Calculated properties

rev-vdW-DF2 run on Ni(CH3CH(CH3)NC(CH3)NC(CH3)CH3)(iPr-amd) adsorbed on Al-terminated NiAl(100), iPr-amd: N,N'-diisopropylacetamidinate finished: shortest bond from adsorbate Ni to surface Al = 2.41 Å, shortest bond from adsorbate C to surface Al = 2.09 Å, shortest bond from adsorbate N to surface Al = 1.91 Å, longest C-C bond length within the adsorbate = 1.53 Å, longest C-N bond length within the adsorbate = 1.52 Å, Ni-C bond length within the adsorbate = 2.12 Å